Bi$_4$Ir$_4$STe$_3$ (space group R3); GGA-PBEsol; excess enthalpy over a mechanical mixture of P213 IrBiTe and P213 IrBiS: 42.60 meV atom⁻¹